According to DFT-PBEsol, In2AlGaP3As [Cm] (+0.5% biaxial strain in the (010) plane) (remark: without LO-TO splitting) has a highest zone-center phonon of 395 cm⁻¹.
According to DFT-PBEsol, MgZn4SeTe4 [Imm2] (on the lattice of CdZn4SeTe4) (remark: without LO-TO splitting) has a highest zone-center phonon of 268 cm⁻¹.
At the DFT-HSE06 level, ZnMgCa [I4mm, tetragonal] (remark: doubtful: it relaxed to a cell whose proportions differ from the given one's by over 8%; without LO-TO splitting) shows a highest zone-center phonon of 194 cm⁻¹.
According to WC, PbMgSSe [P4/mmm, tetragonal] (remark: without LO-TO splitting) has a highest zone-center phonon of 205 cm⁻¹.
At the PET-MAD-S 1.6 (machine-learned potential) level, Ca₄SeS₂Te [Pmmm, orthorhombic] (remark: without LO-TO splitting) shows a highest zone-center phonon of 271 cm⁻¹.
According to DFT-PBEsol, IrCuZn4 [P4/mmm] (remark: without LO-TO splitting) has a highest zone-center phonon of 213 cm⁻¹.
According to DFT-r2SCAN, OsGaIn [I4mm] (remark: without LO-TO splitting) has a highest zone-center phonon of 231 cm⁻¹.
At the DFT-PBEsol level, BiSrAsO₆ [P312, trigonal] (-1.2% (0001) biaxial strain) (remark: without LO-TO splitting) shows a highest zone-center phonon of 646 cm⁻¹.
According to DFT-r2SCAN, Zr₃Sb₂ [R3̄m, rhombohedral] (remark: without LO-TO splitting) has a highest zone-center phonon of 223 cm⁻¹.
At the DFT-r2SCAN level, Rb₂TeBr₄ [I4/mmm, tetragonal] (at the lattice parameters of Rb₂SeBr₄) (remark: without LO-TO splitting) shows a highest zone-center phonon of 161 cm⁻¹.
According to DFT-PBEsol, CsRbLi2Hg2Se4 [Cmm2] (on the lattice of CsRbLi2Hg2Te4) (remark: without LO-TO splitting) has a highest zone-center phonon of 311 cm⁻¹.
At the EAM (force field) level, WPd3 [I4/mmm] (remark: without LO-TO splitting) shows a highest zone-center phonon of 195 cm⁻¹.